Calculated properties

Ir3Nb [P63/mmc] by r²SCAN+SOC → D(E) averaged from about 0.4 eV below to about 0.4 eV above E_F 0.396 states/eV per atom
CrNbSi [P-62m] by hybrid DFT (HSE06) → D(E) averaged from about 0.2 eV below to about 0.2 eV above E_F 0.353 states/eV per atom
(11-20)-oriented Ga2In2P3As surface [P3m1], d_slab = 6.0 Å by HISS (remark: doubtful: it includes the strain energy of another functional's geometry) → surface energy per unit area 0.68 J/m²
Ru3CoMn2Ca3P6 [F222] by PET-OMat-S (machine-learned potential) → Hill shear modulus 70.07 GPa, aggregate Young's modulus Y (VRH) 164.5 GPa, maximum zone-centre phonon frequency ω_max of the modelled cell 427.6 cm⁻¹, excess enthalpy over a mechanical mixture of I-4m2 CaMnRuP2 and I-4m2 CaCoRuP2 -7.635 meV per atom, isotropic Poisson ratio (VRH) 0.174, longitudinal wave velocity of the polycrystalline aggregate 5.668 km s⁻¹
SrBa, (10-10)-oriented film, t ≈ 11 Å, outermost Ba atoms replaced with Ca by rMS-RPBEl → D(E) averaged from about 0.2 eV below to about 0.2 eV above E_F 1.387 states/eV per atom
Ga2Ni8Sb, (001)-oriented film, film thickness ~11 Å, plane indexed on the ordered lattice, Co replacing the outermost Ni atoms by DFT (PBEsol) → WF 4.50 eV
(100)-oriented CuFrO surface [Cmcm], d_slab = 15.2 Å by MS0 → electron affinity (EA) 1.40 eV
(10-10)-oriented In6Y2La surface [P6/mmm], d_slab = 7.4 Å by DFT (r2SCAN) → surface energy per unit area 0.79 J/m²